Computed values

When CH2C(O)CHC(CH)O(a) → CH2C(O)CHC(C)O(a) + H(a) on the Co(0001) facet is calculated with r2SCAN+rVV10//rev-vdW-DF2 (remark: the same calculation in rev-vdW-DF2 missed its lab check; its magnetic state may differ from rev-vdW-DF2's), the barrier height from the adsorbed reactant to the transition state is 0.79 eV. We ran RPBE//rev-vdW-DF2 on cyclo[C(C(CH2)(CH3))CHCHC(CH2)CHCH]* + O* → cyclo[C(C(CH)(CH3))CHCHC(CH2)CHCH]* + OH* on Ru(0001) (remark: not checked against measurements) and found that its ΔE of reaction with adsorbates at infinite separation is 0.45 eV. When a V_Ga-F_O pair in β-Ga2O3 in C2/m (charge +1, spin 3/2, on the Ga site with 4 O at a mean 1.84 Å and the O site with 3 Ga at a mean 1.91 Å, about Cs symmetry, nucleus: Ga with 6 O at 1.93 to 2.07 Å, 1.99 Å from the atom with the most spin, mean of 2 alike) is calculated with r2SCAN on HSE06 geometries (remark: the ground state is unsure; the isotropic part lacks core polarization; in a test radical the isotropic part was over 25% off the all-electron value), the isotropic hyperfine parameter a(⁶⁹Ga) is -25.0 MHz and the b(⁶⁹Ga) (axial hf term, A∥ = a + 2b) is -0.25 MHz. When an O atom (neighbours Zn at 1.90 Å (which has 2 O), Ga at 1.97 Å (5 O), Zn at 2.07 Å (3 O), Zn at 2.16 Å (5 O); 2.45 Å from the defect) at an O vacancy holding one H (charge 0; as H on metal; the missing O was bonded to 1 Ga and 3 Zn; nearest metals Zn at 1.8 Å, Ga at 1.8 Å, Zn at 2.9 Å, Zn at 3.4 Å and Zn at 3.4 Å) in amorphous In-Ga-Zn oxide (In:Ga:Zn = 1:1:2) is calculated with LAK on r2SCAN geometries (remark: not checked against measurements; a learned potential made the glass; this form is never the stable one in HSE06), the ¹⁷O isotropic hyperfine coupling constant is -39.3 MHz, the ¹⁷O hyperfine principal value (smallest in magnitude) is -30.0 MHz, the oxygen-17 principal hyperfine parameter A of intermediate magnitude is -30.0 MHz and the ¹⁷O HFC tensor principal value of greatest magnitude is -58.0 MHz. We ran HSE06 on r2SCAN geometries on a Ga atom (bonded to 4 O; 3.43 Å from the defect) at an O vacancy holding one H (charge +1; as H on metal; the missing O was bonded to 2 In and 1 Ga; nearest metals Ga at 1.9 Å, In at 2.0 Å, In at 2.1 Å, Ga at 3.4 Å and In at 3.6 Å) in amorphous oxide of In and Ga in the atomic ratio 2:1 (remark: such values missed their lab check; a learned potential made the glass) and found that its ⁷¹Ga quadrupole coupling C_Q (eQV_zz/h) is -11.9 MHz. We ran r2SCAN with semicore states on an O atom (bonded to 4 In at 2.14 to 2.34 Å) in amorphous In-Ga-Zn oxide (In:Ga:Zn = 10:1:1) (defect-free, quenched sample 3) (remark: such values missed their lab check; a learned potential made the glass) and found that its ¹⁷O quadrupole coupling constant (C_Q) is 1.80 MHz. When W(CO) adsorbed on Si-terminated tetragonal WSi2(112) is calculated with RPBE//rev-vdW-DF2 (remark: the same calculation in rev-vdW-DF2 missed its lab check), the formation energy relative to W(s), CH4(g), H2O(g) and H2(g) is 2.15 eV. When substitutional Zr solute on the Ta site at a coherent (112) twin boundary in Ta in Im-3m (after sliding sideways from the ideal structure) is calculated with DFT (r2SCAN) (remark: not checked against measurements), the E_seg at the site nearest the fault plane, negative for binding is -0.123 eV. When the point defect Cu_i in alpha-TeO2 in P4_12_12 is calculated with hybrid DFT (HSE06) (remark: a lower state may be missing; this method missed its lab check), the most positive stable charge state is 2 e and the lowest stable charge state q is -1 e. We ran DFT-PBEsol on Si3N4 in P63/m (β-Si3N4-type structure, in biaxial tension in (0001), equal strains in the plane, free along its normal) and found that its mean in-plane Cauchy stress at a biaxial strain of 0.8% is 4.34 GPa, its mean in-plane Cauchy stress at a biaxial strain of 2% is 10.6 GPa, its mean in-plane Cauchy stress at a biaxial strain of 4% is 20.0 GPa, its mean in-plane Cauchy stress at a biaxial strain of 6% is 28.0 GPa, its mean in-plane Cauchy stress at a biaxial strain of 8% is 34.6 GPa and its mean in-plane Cauchy stress at a biaxial strain of 10% is 39.6 GPa. When an O atom (of a hydroxyl; neighbours In at 2.23 Å (which has 6 O), In at 2.28 Å (6 O), In at 2.29 Å (6 O); H at 0.986 Å; 0.99 Å from the defect) at interstitial H (charge +1; as a hydroxyl; nearest metals In at 2.9 Å, In at 2.9 Å, In at 2.9 Å, In at 3.1 Å and In at 3.1 Å) in glassy In2O3 is calculated with DFT (r2SCAN) (remark: not checked against measurements; a learned potential made the glass; without the cell's charged background, about 0.2 eV higher per unit of positive charge; with the core hole its sign may differ), the initial-state O 1s binding energy relative to the average for oxygen in the defect-free film is 1.18 eV and the initial-state chemical shift of the O 1s XPS binding energy from the same atom's defect-free value is 1.38 eV. When CO2 adsorbed on W(110) is calculated with optB88-vdW//rev-vdW-DF2 (remark: the same calculation in rev-vdW-DF2 missed its lab check on binding energies), the harmonic Gibbs free energy of adsorption at 10 Pa and 200 °C is -0.41 eV, the harmonic Gibbs free energy of adsorption at 10 Pa and 300 °C is -0.15 eV and the harmonic Gibbs free energy of adsorption at 10 Pa and 400 °C is 0.10 eV. When a free-standing 5.07 nm thick (111) film of Al in Fm-3m (22 atomic layers) is calculated with RPBE on rescaled r2SCAN geometries, the g(EF), electronic density of states per atom at the Fermi level is 0.415 states/(eV atom). We ran DD-PBE0 on HSE06 geometries on Fe on Ga's site next to a vacancy of N in wurtzite GaN in P63mc (charge +3, spin 5/2, about C3v symmetry, nucleus: Ga with 4 N at 1.93 to 1.95 Å, 5.0 Å from the atom with the most spin, mean of 3 alike) and found that its CQ(⁶⁹Ga) is -8.19 MHz and its N↑ − N↓ in the atom's Voronoi cell is 0.000 electrons. We ran scalar-relativistic r2SCAN on an isolated pair of neutral Sc and In atoms (lowest electronic state found, relative to the separate atoms) (remark: not checked against measurements; the basis may hold a barely bound electron too tightly) and found that its two-body interaction energy at 0.25 Å separation is 10574.9 eV. We ran DFT (r2SCAN) on an O vacancy whose neighbors include 2 N in place of 2 O, near the interface of a-HfO2 on a-InGaZn4O7 (0.6 Å into the amorphous InGaZn4O7 from interface 1) (remark: one site in one model; a metastable level in HSE06; the glass itself may hold the carrier; a nearby site is lower; a lower state of another sort isn't counted; includes a wider rearrangement of the stack; an unsure charge correction; the same calculation in HSE06 missed its lab check) and found that its (+4/+3) charge transition level above the VBM of amorphous InGaZn4O7 is 0.44 eV. When a single Ti adatom on Ag(111) is calculated with RPBE (remark: the same calculation in r2SCAN+rVV10 missed its lab check on metal adatoms), the Ead, free-atom reference (negative for exothermic adsorption) is -2.150 eV. When a V_O-Sn_Si pair in quartz (SiO2) in P3_221 (charge -1, spin 1/2, about C1 symmetry, nucleus: Si with 3 O at 1.63 to 1.64 Å, 2.7 Å from the atom with the most spin) is calculated with hybrid DFT (HSE06) (remark: the isotropic part lacks core polarization), the smallest-magnitude principal value of the ²⁹Si hyperfine tensor is -783 MHz, the middle principal silicon-29 HFC value by magnitude is -786 MHz and the silicon-29 hyperfine interaction along the principal axis of strongest coupling is -877 MHz. We ran ωB97M-V//ωB97X-D3(BJ) on loss of a neutral Ru atom on electron ionization of gaseous Ru(NH3) to leave NH3⁺ and 2 free electrons (remark: not checked against measurements; a ground state's spin is unsure; an atom's spin-orbit lowering may be too small) and found that its thermodynamic energy threshold E_thr at 0 K is 10.53 eV. We ran HISS on an O-vacancy defect close to the Al2O3-on-In0.5Ga0.5As(001) interface (In0.5Ga0.5As termination: As) (1.0 Å into the amorphous Al2O3 from interface 1, the upper As-terminated (001) face of In0.5Ga0.5As against Al2O3, at a site bonded to 3 Al) (remark: one site in one model; shallow levels aren't counted; includes a wider rearrangement of the stack) and found that its stable charge state across the In0.5Ga0.5As band gap is 0.00 e. We ran ωB97X-D3(BJ) on the WBr4···SiH3Br product complex formed by gas-phase abstraction from WBr5 by SiH3 (triplet) and found that its entropy with respect to the infinitely separated reactants (298 K, 1 bar) is -146.3 J/(mol K), its sum of Hirshfeld charges on the atoms of the first reactant is -0.16 e and its sum of atomic spin populations over the first reactant is 1.99. When a Zn atom (bonded to 4 O; 3.54 Å from the defect) at interstitial H (charge -1; as H on metal; nearest metals Zn at 1.7 Å, In at 1.9 Å, Zn at 3.0 Å, Ga at 3.3 Å and Ga at 3.5 Å) in low-density non-crystalline InGaZnO4 (mass density 5.53 g/cm³) is calculated with LAK on r2SCAN geometries (remark: such values missed their lab check; a learned potential made the glass; usually not the lowest form at this charge), the nuclear quadrupole coupling constant C_Q of ⁶⁷Zn is 44.8 MHz. We ran PBE0-D3(BJ) on the gas-phase reaction ZnCl2 + HF → ZnFCl + HCl (remark: not checked against measurements) and found that its heat of reaction at 298 K (ΔH, negative if exothermic) is 63.8 kJ mol⁻¹ and its entropy of reaction, ΔS_rxn (T = 298 K, P = 1 bar) is 9 J/(mol K). When La on Hf's site next to a vacancy of O in monoclinic HfO2 in P21/c (charge -2, spin 1/2, on the O site with 3 Hf at a mean 2.08 Å, about C1 symmetry, nucleus: O with 4 Hf at 2.14 to 2.23 Å, 2.2 Å from the atom with the most spin) is calculated with PBEsol on HSE06 geometries, the ¹⁷O Fermi contact term is 0.14 MHz, the A_dip(¹⁷O) (A∥ = A_iso + 2A_dip) is -3.67 MHz, the electric quadrupole interaction constant eQV_zz/h of O-17 is 0.28 MHz and the N↑ − N↓ in the atom's Voronoi cell is 0.048 electrons.